crystal, symmetry, case, method, remark, result
orthorhombic Mg₂InPN₄, Pmn2₁, Li_Mg center, DD-RSH-CAM, further charges may be stable, charge-state transition level (+1/0) referenced to the VBM 0.06 eV; charge-state transition level (+1/0) under the CBM 3.85 eV; charge-state transition level (0/−1) referenced to the VBM 1.38 eV; charge-state transition level (0/−1) under the CBM 2.53 eV
pyrite-type SiAs2, Pa-3, "neutral Si vacancy, Si-rich", DFT (r2SCAN), ends as As on Si's site beside a vacancy of As, unrelaxed defect formation energy 1.80 eV
cubic Co₄B₆O₁₃, I-43m, "(100) surface plane, terminated by half a layer of B, with 2 Co beneath, from the bulk band edges", hybrid DFT (HSE06), -, ionization energy 8.04 eV
monoclinic LaAg₃P₂S₈, C2/c, "V_S center, site 8f at 0.13 0.05 0.02, in the growth that favours it most", r²SCAN with HSE06 band edges, further charges may be stable, energy of defect formation with the Fermi level at the gap centre 0.82 eV
wolframite-type scandium tantalate, -, V_Sc center, hybrid DFT (HSE06), further charges may be stable, charge-state transition level (+2/+1) referenced to the VBM 1.42 eV; charge-state transition level (+2/+1) under the CBM 4.40 eV; charge-state transition level (+1/−3) referenced to the VBM 1.59 eV; charge-state transition level (+1/−3) under the CBM 4.23 eV
tetragonal Zn₂SeS, P-4m2, V_S center, r²SCAN with HSE06 band edges, further charges may be stable, charge-state transition level (+2/0) referenced to the VBM 1.48 eV; charge-state transition level (+2/0) under the CBM 1.28 eV; charge-state transition level (0/−2) referenced to the VBM 2.45 eV; charge-state transition level (0/−2) under the CBM 0.31 eV
monoclinic benzenesulfonamide, Pc, "V_H center, site 2a at 0.93 0.14 0.53", DD-RSH-CAM, -, charge-state transition level (+1/0) referenced to the VBM 0.57 eV; charge-state transition level (+1/0) under the CBM 6.02 eV; charge-state transition level (0/−1) referenced to the VBM 4.53 eV; charge-state transition level (0/−1) under the CBM 2.07 eV
monoclinic Mn₃CoB₄, Pm, "(100) surface plane, terminated by half a layer of MnB, with MnB and MnB beneath", DFT (r2SCAN), -, electron work function 4.52 eV
monoclinic strontium aluminum fluoride, P2₁/c, "V_F center, site 4e at 0.22 0.61 0.85", hybrid DFT (HSE06), -, charge-state transition level (+1/0) referenced to the VBM 7.81 eV; charge-state transition level (+1/0) under the CBM 2.01 eV; charge-state transition level (0/−1) referenced to the VBM 8.16 eV; charge-state transition level (0/−1) under the CBM 1.66 eV
β-silicon carbide, -, "Sb_C center, in the growth that favours it most", r²SCAN with HSE06 band edges, further charges may be stable, energy of defect formation with the Fermi level at the gap centre 6.02 eV
LiHSeO3, P212121, "(102) surface, ending in LiHO2 over O", DFT (r2SCAN), -, outward shift δz of outer H atoms with respect to mid-slab -0.67 Å; outward shift δz of outer O atoms with respect to mid-slab -0.10 Å; outward shift δz of outer Li atoms with respect to mid-slab -0.36 Å
trigonal barium metatantalate, P-31m, Hᵢ center, DD-RSH-CAM, -, charge-state transition level (+1/−1) referenced to the VBM 5.44 eV; charge-state transition level (+1/−1) under the CBM 2.19 eV
beta-silicon nitride, -, Pᵢ center, hybrid DFT (HSE06), further charges may be stable, "ZPL energy for hole capture by the -1 charge state 3.12 eV; lattice reorganization energy λ (h⁺ capture, initial q = -1) 0.91 eV; mean phonon energy ħω for hole capture at q = -1 73 meV; lower bound on the Huang–Rhys factor S for hole capture in charge state -1 12.4; classical energy barrier for hole capture by multiphonon emission at charge -1 1.35 eV; peak emission energy E_em for hole capture at charge -1 (if radiative) 2.21 eV"
triclinic KHg₂RuBr₈, P-1, -, r²SCAN+rVV10, -, size of the spin moment per ruthenium atom with spin-orbit interaction included 0.76 μB; net spin moment μ_S from a spin-orbit calculation 0.99 μB per formula unit
hexagonal tungsten disulfide, P-6m2, "S_W center, site 2h at 1/3 2/3 0.32", r²SCAN+rVV10 with HSE06 band edges, further charges may be stable, "ZPL energy for hole capture by the -1 charge state 0.92 eV; lattice reorganization energy λ (h⁺ capture, initial q = -1) 0.04 eV; peak emission energy E_em for hole capture at charge -1 (if radiative) 0.89 eV; 300 K emission peak width (FWHM) for capture of a VBM hole by the -1 charge state 0.10 eV"
monoclinic cesium tetraazidopalladate(II), P2₁/c, "C_N center, site 4e at 0.29 0.63 0.39", r²SCAN with HSE06 band edges, further charges may be stable, unpaired-electron count n_unp at a net charge of 0 1; unpaired-electron count n_unp at a net charge of -1 0.00
cubic MgNi₂Sb, Fm-3m, "(100) surface plane, terminated by 2 Ni, with MgSb beneath and, on the other side, MgSb-terminated, with 2 Ni beneath", DFT (r2SCAN), -, mean E_surf 1.24 J m-2; isotropic part of the mean tensile surface stress 0.6 N/m
tetragonal Zn₂SnSiP₄, I-4, "(001) surface plane, terminated by half a layer of P, with ZnSi beneath and, on the other side, terminated by half a layer of P, with ZnSn beneath", DFT (r2SCAN), -, mean E_surf 1.06 J m-2; E_SS − E_V (filled surface states) 0.20 eV; energy of the lowest unoccupied surface state below the CBM 0.51 eV; isotropic part of the mean tensile surface stress 1.2 N/m
hexagonal Y₅Ge₃C, P6₃/mcm, "(0001) surface plane, terminated by half a layer of Y₂C, with Y₃Ge₃ beneath", DFT (r2SCAN), -, γ_surf 1.07 J m-2
cubic bismuth iridate, Fd-3m, isolated Hf solute atom, DFT (r2SCAN), it replaces Ir; with a chemical potential of -0.69 eV for the replaced atom, enthalpy of solution from the pure element -8.30 eV
orthorhombic ErCuS₂, Pnma, Zr_Er center, hybrid DFT (HSE06), further charges may be stable; 4f levels left out, charge-state transition level (+1/0) referenced to the VBM 1.81 eV; charge-state transition level (+1/0) under the CBM 0.85 eV; charge-state transition level (0/−1) referenced to the VBM 2.51 eV; charge-state transition level (0/−1) under the CBM 0.15 eV
orthorhombic Si₂(CN₂)N₂, Aea2, Wᵢ center, hybrid DFT (HSE06), -, zero-phonon energy for electron capture at a centre of charge +1 3.86 eV; E_rel (e⁻ capture at q = +1) 1.32 eV; mean energy of the phonons coupled to electron capture by a center of charge +1 63 meV; lower-bound Huang-Rhys factor for capture of an electron by the defect with charge +1 21.1; classical energy barrier to non-radiative electron capture by the defect in charge state +1 1.22 eV; photoluminescence peak energy for radiative recombination of a conduction-band electron with the defect in charge state +1 2.54 eV
trigonal MgHgS₂, P3m1, S_Hg center, r²SCAN with HSE06 band edges, further charges may be stable, charge-state transition level (+2/+1) referenced to the VBM 0.60 eV; charge-state transition level (+2/+1) under the CBM 1.13 eV; charge-state transition level (+1/0) referenced to the VBM 0.92 eV; charge-state transition level (+1/0) under the CBM 0.81 eV; charge-state transition level (0/−2) referenced to the VBM 1.44 eV; charge-state transition level (0/−2) under the CBM 0.29 eV
orthorhombic yttrium(III) selenide, Fddd, "(103) surface plane, Y₂Se₃-terminated, with Y₂Se₃ beneath", r²SCAN+rVV10, -, outward shift δz of outer Y atoms with respect to mid-slab -0.14 Å
gallium nitride, -, Fe_Ga center, hybrid DFT (HSE06), -, "ZPL energy for hole capture by the -1 charge state 2.72 eV; lattice reorganization energy λ (h⁺ capture, initial q = -1) 0.52 eV; mean phonon energy ħω for hole capture at q = -1 77 meV; lower bound on the Huang–Rhys factor S for hole capture in charge state -1 6.8; classical energy barrier for hole capture by multiphonon emission at charge -1 2.31 eV; peak emission energy E_em for hole capture at charge -1 (if radiative) 2.20 eV"
monoclinic HfO2, P21/c, Ba on Hf's site next to Ti on Hf's site, DFT (r2SCAN), the host may rearrange around Ba_Hf–Ti_Hf(0), charge-state transition level (0/−2) referenced to the VBM 0.93 eV
Sr2Bi, I4/mmm, "(101) surface, ending in half a plane of Sr over Sr and Bi", r²SCAN+rVV10, -, outward shift δz of outer Sr atoms with respect to mid-slab 0.39 Å
monoclinic Sc₆As₅Te, C2/m, "(131) surface plane, Sc-terminated, with Sc₄As₅Te beneath", DFT (r2SCAN), -, electron work function 3.85 eV
tetragonal CdZn₄O₅, I-4m2, V_Cd center, hybrid DFT (HSE06), further charges may be stable, charge-state transition level (+2/0) referenced to the VBM 0.51 eV; charge-state transition level (+2/0) under the CBM 1.38 eV; charge-state transition level (0/−1) referenced to the VBM 1.01 eV; charge-state transition level (0/−1) under the CBM 0.87 eV; charge-state transition level (−1/−2) referenced to the VBM 1.03 eV; charge-state transition level (−1/−2) under the CBM 0.85 eV
monoclinic Sr₃B₂S₆, C2/c, S_B center, r²SCAN with HSE06 band edges, -, charge-state transition level (0/−1) referenced to the VBM 1.36 eV; charge-state transition level (0/−1) under the CBM 1.94 eV; charge-state transition level (−1/−3) referenced to the VBM 2.70 eV; charge-state transition level (−1/−3) under the CBM 0.60 eV
ZnBe3Se4, P-43m, Al on Zn's site, r²SCAN with HSE06 band edges, -, charge-state transition level (+1/−1) referenced to the VBM 3.39 eV; charge-state transition level (+1/−1) under the CBM 0.17 eV
quartz (silica), P3₂21, Hᵢ–Hf_Si pair, DFT (r2SCAN), -, charge-state transition level (+1/−1) referenced to the VBM 3.95 eV